Computed values

We ran optB88-vdW on rev-vdW-DF2 geometries on an ordered monolayer of the amine C12H27N (R-NH2 → RNH2*, R = dodecyl) on bare Co(0001) (5.44 molecules per nm², 2 per cell) (remark: not checked against measurements; uncertain by about 0.2 μB) and found that its ΔM_spin of the FM slab upon adsorption is -0.2 μB per molecule.